Simulation summary

KAgO (I4/mmm), Ag_i
functional: DFT-HSE06
(1+/0) defect level above the top of the valence band: 0.98 eV
(1+/0) defect level below the bottom of the conduction band: 1.96 eV
(0/1-) defect level above the top of the valence band: 2.14 eV
(0/1-) defect level below the bottom of the conduction band: 0.80 eV

Ca3InP3 (Pnma), (001) surface plane, terminated by Ca over Ca and P, from the bulk band edges
functional: DFT-HSE06
EA: 1.32 eV

α-Gd2NCl3, (110) surface plane, terminated by half a plane of Cl over Cl, pattern: 2 of 2 that end so, from the bulk band edges
functional: DFT-HSE06
valence band maximum below the vacuum level: 7.07 eV

ThCl4 (I41/amd), Cl_i
functional: DFT-HSE06
(1+/1-) defect level above the top of the valence band: 1.13 eV
(1+/1-) defect level below the bottom of the conduction band: 4.19 eV

CaZr2TeO8 (Cmmm), Al_Zr, growth conditions most conducive to defect formation
functional: r²SCAN with HSE06 band edges
formation energy ΔEf with the Fermi level at the center of the bandgap: 1.92 eV

TaMn2B4 (Immm), V_Mn^×, μ_Mn at the Mn-rich limit
functional: DFT-r2SCAN
formation energy before geometry optimization: 2.79 eV
ΔM_tot: -2.6 Bohr magnetons

Fe2PdBr6Cl2 (P-3)
functional: r²SCAN+U+rVV10
exfoliation energy per unit area: 12.1 meV/Å²
E_exf: 41 meV atom⁻¹
ionisation energy of the monolayer: 7.48 eV
electron affinity (EA) of a single layer: 6.28 eV

orthorhombic MgGeN2, Ge_N, 4a (0.1, 0.14, 0.41)
functional: DD-RSH-CAM
remark: further charges may be stable
(0/1-) defect level below the bottom of the conduction band: 1.56 eV

FeNiP6 (C2/m), (001) surface plane, terminated by P over 2 P
functional: DFT-r2SCAN
work function Φ: 5.10 eV

Ag2SeO3 (P21/c), Cl on O's site, site 4e at 0.27 0.53 0.31, in equilibrium with the phases into which the crystal would decompose
functional: r²SCAN with HSE06 band edges
defect formation energy ΔHD,q (q = +1, EF = EV): -0.25 eV
defect formation energy ΔHD,q (q = 0, EF = EV): 1.44 eV
defect formation energy ΔHD,q (q = -1, EF = EV): 3.59 eV

MgAl2SiN4 (I-42m), Al_Si
functional: r²SCAN with HSE06 band edges
remark: further charges may be stable
300 K emission peak width (FWHM) for capture of a CBM electron by the 0 charge state: 0.58 eV

Al2O3 (Pna21), interstitial H, in the growth that favours it most
functional: r²SCAN with HSE06 band edges
formation energy ΔEf with the Fermi level at the center of the bandgap: 1.16 eV

CaBi6V4O20 (P-1), Co_V, Wyckoff site 2i, x = 0.34, y = 0.38, z = 0.25
functional: r²SCAN with HSE06 band edges
(1-/2-) defect level above the top of the valence band: 2.17 eV
(1-/2-) defect level below the bottom of the conduction band: 1.82 eV
(2-/3-) defect level above the top of the valence band: 2.85 eV
(2-/3-) defect level below the bottom of the conduction band: 1.14 eV

Ba3SrN2F2 (Cm), V_F^×, under F-rich growth conditions, 2a site at x = 0.34, y = 0, z = 0.13
functional: DFT-r2SCAN
energy of formation: 6.32 eV

ZnBe3Te4 (P-43m), Te_i
functional: r²SCAN with HSE06 band edges
remark: further charges may be stable
(2+/0) defect level above the top of the valence band: 0.36 eV
(2+/0) defect level below the bottom of the conduction band: 2.35 eV
(0/2-) defect level above the top of the valence band: 2.32 eV
(0/2-) defect level below the bottom of the conduction band: 0.39 eV

Sr2Ti3O8 (C2/m), Al_Ti, 2a (0, 0, 0)
functional: r²SCAN with HSE06 band edges
remark: further charges may be stable
(1+/1-) defect level above the top of the valence band: 1.17 eV
(1+/1-) defect level below the bottom of the conduction band: 3.32 eV